Within PBEsol at r²SCAN's lattice, the hydrogen–beryllium complex (H(i)–Be(B)) in cubic boron arsenide (#216) (Cs-symmetric defect, net charge 0) is found to have a defect bond length d_H-Be from a single-k-point calculation in the 64-site supercell of 1.393 Å.